Simulation summary

DFT (PBEsol) gives a 6-atom Al cluster on TiN(111), with a full layer of NH in the places of the next N (lowest form found, unreacted with the surface) (remark: the same calculation in r2SCAN+rVV10 missed its lab check; an idealized termination) a cluster binding energy per atom vs. separated adatoms on the surface (positive = bound) of -0.43 eV, a detachment energy of one atom to an isolated adatom of -0.96 eV, an energy per atom above the bulk-metal reference of 0.47 eV, an E_b/n relative to isolated gas-phase atoms (positive = bound) of 3.33 eV, an E_frag (4 + 2 atoms, fragments adsorbed) of -1.33 eV and an E_frag (3 + 3 atoms, fragments adsorbed) of -1.22 eV.
HSE06+D3(BJ)//r²SCAN+rVV10 gives Ru_2/α-cristobalite SiO2(101) with 4.9 single Si–OH groups per nm² (lowest-energy structure found, unreacted with the surface) (remark: the same calculation in r2SCAN+rVV10 missed its lab check; may include a change of the surface itself; rests on an intact structure that is metastable against reacting with the surface) a cluster binding energy per atom vs. separated adatoms on the surface (positive = bound) of 1.12 eV and a detachment energy of one atom to an isolated adatom of 2.24 eV.
rev-vdW-DF2 gives a 2-atom Ru cluster on bare Si(100), with buckled dimers (p(2×2)) (lowest form found, including any reaction with the surface) (remark: the same calculation in r2SCAN+rVV10 missed its lab check; it reacts with the surface, and a lower structure may well be missing) a cluster binding energy per atom vs. separated adatoms on the surface (positive = bound) of 0.76 eV, an energy per atom above the bulk-metal reference of 1.00 eV and an E_b/n relative to isolated gas-phase atoms (positive = bound) of 6.16 eV.
rev-vdW-DF2 predicts that Rh_4 cluster on hydroxylated α-Al2O3(0001) with 15.3 bridging OH groups per nm² (lowest-energy structure found, unreacted with the surface) (remark: the same calculation in r2SCAN+rVV10 missed its lab check) has a cluster binding energy per atom vs. separated adatoms on the surface (positive = bound) of 1.84 eV, a detachment energy of one atom to an isolated adatom of 2.80 eV, an energy per atom above the bulk-metal reference of 2.90 eV, an E_b/n relative to isolated gas-phase atoms (positive = bound) of 3.21 eV and an E_frag (2 + 2 atoms, fragments adsorbed) of 3.41 eV.